DFT results

[r2SCAN+rVV10//rev-vdW-DF2] CH3C(CH2)CH3/W(110) adsorption system (remark: the same calculation in rev-vdW-DF2 missed its lab check): ΔE_ads (negative for stable adsorption) = -2.02 eV, formation energy referenced to gas-phase CH4 and H2 = 1.68 eV
[r2SCAN+rVV10] pyridine adsorbed on bare θ-TaN(0001), ending in Ta, adsorbed without dissociation, 1.12/nm² (remark: this method missed its lab check; the surface is metastable, as it has a lower form): binding energy to the surface (negative if bound) = -4.65 eV